Simulation summary

| Formula | Case | Method | Remark | Distance from the Cr atom to its nearest neighbour, O (charge -1) [Å] |
|---|---|---|---|---|
| bromellite (beryllia) | Cr interstitial defect (Cr_i) | r2SCAN | the guest may have taken a host atom's site; this charge state isn't settled | 1.89 |